{"compound": "cubic Si", "space_group": "Fd-3m, #227", "system": "under a constant hydrostatic pressure of 4 GPa, in tension along [111], other stresses relaxed, stress and strain counted from the hydrostatic state", "method": "r2SCAN", "remark": "on a coarse k-mesh that may miss the band edges", "band gap at the r2SCAN maximum stress [eV]": 0.00}
{"compound": "Si3N4", "space_group": "P63/m", "system": "cleavage through a sheet of interstitial H in the (10-10) plane, β-Si3N4-type structure, 4.53 H per nm² or 1 per primitive cell of the plane, neutral cell, cut between atomic planes 1.24 Å apart, with Si outermost on both sides", "method": "r2SCAN", "remark": "on a k-mesh that may miss the band edges", "calculated band-gap energy at an unrelaxed cleavage opening of 0.25 Å [eV]": 0.51, "calculated band-gap energy at an unrelaxed cleavage opening of 0.4 Å [eV]": 0.35, "calculated band-gap energy at an unrelaxed cleavage opening of 0.45 Å [eV]": 0.29, "calculated band-gap energy at an unrelaxed cleavage opening of 0.65 Å [eV]": 0.00, "calculated band-gap energy at an unrelaxed cleavage opening of 0.9 Å [eV]": 0.00, "calculated band-gap energy at an unrelaxed cleavage opening of 1.4 Å [eV]": 0.00}
{"compound": "cubic GaP", "space_group": "F-43m, #216", "system": "in tension along [100], other stresses relaxed", "method": "HSE06 on r²SCAN geometries", "remark": "on a coarse k-mesh that may miss the band edges", "band gap at the r2SCAN maximum stress [eV]": 0.00}
{"compound": "AlN", "space_group": "P63mc", "system": "wurtzite structure, in tension along [2-1-10], other stresses relaxed", "method": "r2SCAN", "remark": "on a k-mesh that may miss the band edges", "calculated band gap at 12.5% tensile strain [eV]": 3.97, "calculated band gap at 15% tensile strain [eV]": 3.80, "calculated band gap at 16.5% tensile strain [eV]": 3.73, "calculated band gap at 17% tensile strain [eV]": 3.70, "calculated band gap at 17.5% tensile strain [eV]": 3.68, "calculated band gap at 17.8% tensile strain [eV]": 3.63}
{"compound": "hexagonal GaN", "space_group": "P6_3mc, #186", "system": "wurtzite structure, in tension along [10-11], other stresses relaxed", "method": "r2SCAN", "remark": "on a k-mesh that may miss the band edges", "calculated band gap at 12.5% tensile strain [eV]": 1.30, "calculated band gap at 15% tensile strain [eV]": 1.07, "calculated band gap at 17.5% tensile strain [eV]": 0.88, "calculated band gap at 18.8% tensile strain [eV]": 0.81}
{"compound": "monoclinic Ga2O3", "space_group": "C2/m, #12", "system": "β-gallia-type structure, axes b < c < a, β = 104°, in uniaxial strain normal to (100), lateral lattice held", "method": "HSE06 on r²SCAN geometries", "remark": "past the first instability in r2SCAN; on a coarse k-mesh that may miss the band edges", "band gap at the r2SCAN maximum stress [eV]": 3.41}
{"compound": "the Σ5 (001) twist grain boundary in diamond-cubic C", "method": "HSE06", "remark": "from thin grains and few k-points, so it can be tenths of an eV off", "calculated gap energy E_g [eV]": 5.19, "highest occupied level relative to the bulk VBM [eV]": -0.39, "lowest unoccupied level minus the bulk CBM [eV]": -0.57}
{"compound": "HfO2", "space_group": "P21/c", "system": "cleavage on the (100) plane, baddeleyite structure, axes a < b < c, β = 100°, cut between atomic planes 0.72 Å apart, with O outermost on both sides", "method": "r2SCAN", "remark": "on a k-mesh that may miss the band edges", "calculated band-gap energy at an unrelaxed cleavage opening of 1.4 Å [eV]": 3.33, "calculated band-gap energy at an unrelaxed cleavage opening of 1.9 Å [eV]": 3.30, "calculated band-gap energy at an unrelaxed cleavage opening of 2.6 Å [eV]": 3.27, "calculated band-gap energy at an unrelaxed cleavage opening of 3.6 Å [eV]": 3.24}